tetragonal AgZnSbO<sub>4</sub> (I-4) was studied in HSE06 hybrid DFT, where its theoretical band gap equals 2.26 eV.

Within ωB97X, orthorhombic Mg<sub>2</sub>Cd<sub>2</sub>HgTe<sub>5</sub> (Imm2) (+1.6% biaxial strain in the (100) plane, other dimensions held) (remark: doubtful: the k-mesh, or the interpolation on it, may be too coarse) is found to have a theoretical band gap of 6.14 eV.